Computed values

BaAl2PbO6 (R-3) | DFT-PBEsol | cell volume per atom 14.8 Å³ per atom